DFT results

Mo(110) (bare) versus β-phase Si$_{3}$N$_{4}$(0001) terminated by OH at 6.0 per nm² and NH at 6.0 per nm², initial uptake of Mo(CO)6 with no inhibitor, p$_{precursor}$ = 10 Pa by transition-state theory on rev-vdW-DF2//r²SCAN+rVV10 (no better than guessing on published processes) (remark: this method missed its lab check on sticking probabilities; first steps on ideal surfaces, not a film's selectivity; the slab has a lower form; this approach missed its lab check on selectivity; uptake on Mo(110) may be too high) → lg of the uptake rate on Mo(110) relative to that on hydroxylated Si$_{3}$N$_{4}$, at 150 °C 17.1, lg of the uptake rate on Mo(110) relative to that on hydroxylated Si$_{3}$N$_{4}$, at 250 °C 14.6, lg of the uptake rate on Mo(110) relative to that on hydroxylated Si$_{3}$N$_{4}$, at 350 °C 12.8